orthorhombic RbPSe<sub>3</sub> (Immm), on the lattice of RbPS3 by HSEsol => computed lowest direct bandgap 1.151 eV